DFT results

Within PBEsol on HSE06 geometries, the As–Mg complex (As_Si–Mg_Si) in 4H-CSi (4H polytype, charge +1, spin 1, on the hexagonal site of Si and the quasi-cubic site of Si, about Cs symmetry, nucleus: Si with 4 C at 1.85 to 1.89 Å, 3.77 Å from the atom with the most spin, mean of 2 alike) (remark: the isotropic part lacks core polarization) is found to have an isotropic ²⁹Si hyperfine coupling a of 8.33 MHz and an axial ²⁹Si hyperfine coupling b (A∥ = a + 2b) of -0.97 MHz.

The Ti–vacancy complex (Ti_Hf–Vac_Si) in zircon-type HfO4Si (charge -3, spin 1/2, about Cs symmetry, nucleus: Si with 4 O at 1.62 to 1.63 Å, 3.72 Å from the atom with the most spin) was studied in hybrid DFT (HSE06) (remark: the isotropic part lacks core polarization), where its isotropic ²⁹Si hyperfine coupling a equals -26.8 MHz and its axial ²⁹Si hyperfine coupling b (A∥ = a + 2b) equals -2.92 MHz.

Within PBEsol on HSE06 geometries, the Se–Zn complex (Se_Si–Zn_Si) in Si-I (charge +1, spin 1/2, about Cs symmetry, nucleus: Si with 1 Zn at 2.33 Å and 3 Si at 2.33 to 2.34 Å, 4.0 Å from the atom with the most spin) (remark: probably depends on the cell's size; rough, as it's sensitive to the k-mesh; the isotropic part lacks core polarization) is found to have an isotropic ²⁹Si hyperfine coupling a of 5.09 MHz and an axial ²⁹Si hyperfine coupling b (A∥ = a + 2b) of -1.30 MHz.

The Zr–O complex (Zr_Si–O_i) in low quartz (O2Si) (charge -1, spin 1/2, about C1 symmetry, nucleus: Si with 4 O at 1.59 to 1.63 Å, 2.92 Å from the atom with the most spin) was studied in r2SCAN on HSE06 geometries (remark: the isotropic part lacks core polarization), where its isotropic ²⁹Si hyperfine coupling a equals 1.33 MHz and its axial ²⁹Si hyperfine coupling b (A∥ = a + 2b) equals -0.44 MHz.

Within PBEsol on HSE06 geometries, Re on Si's site in beta-Si3N4 (P63/m) (charge 0, spin 1/2, about Cs symmetry, nucleus: Si with 4 N at 1.72 to 1.74 Å, 3.31 Å from the atom with the most spin, mean of 2 alike) (remark: the isotropic part lacks core polarization) is found to have an isotropic ²⁹Si hyperfine coupling a of -35.0 MHz and an axial ²⁹Si hyperfine coupling b (A∥ = a + 2b) of -1.94 MHz.

Within PBEsol on HSE06 geometries, Ag at the Si position in zinc-blende GeSi (F-43m) (an ordered alloy, charge -2, spin 1/2, about C1 symmetry, nucleus: Si with 4 Ge at 2.40 Å, 6.04 Å from the atom with the most spin) (remark: the isotropic part lacks core polarization) is found to have an isotropic ²⁹Si hyperfine coupling a of -16.2 MHz and an axial ²⁹Si hyperfine coupling b (A∥ = a + 2b) of -2.31 MHz.

Within PBEsol on HSE06 geometries, Al on Si's site next to O on N's site in Si2N2O (Cmc21) (charge +1, spin 1/2, about C1 symmetry, nucleus: Si with 1 O at 1.60 Å and 3 N at 1.70 to 1.76 Å, 1.76 Å from the atom with the most spin) (remark: the isotropic part lacks core polarization) is found to have an isotropic ²⁹Si hyperfine coupling a of 14.0 MHz and an axial ²⁹Si hyperfine coupling b (A∥ = a + 2b) of -0.11 MHz.